RPBE//rev-vdW-DF2 gives the reaction Mo((CH3)3CN)2Cl2* → Mo((CH3)3CN)2Cl* + Cl* on Mo(110) precovered with 9.1 NH per nm² (periodic surface cell of 1.75 square nanometres) (remark: the layer has a lower arrangement that the search missed; the barrier may be far too high, as the path may not begin at the reactant's lowest pose; no saddle was found on the path; the clean surface's value is doubtful) a change in energy of the proposed path's highest point on going from the clean to the covered surface, both measured from the gas of 2.56 eV.

rev-vdW-DF2 gives the reaction SiH₃CH₃* → SiH₂CH₃* + H* on Ni/Si-terminated NiSi(111) precovered with 1.9 (EtCp) per nm² (periodic surface cell of 1.54 square nanometres) (remark: this method missed its lab check on clean surfaces' barriers; no saddle was found on the path; it binds differently on the clean surface; the clean surface's cell may differ in width) a change in energy of the proposed path's highest point on going from the clean to the covered surface, both measured from the gas of -0.13 eV.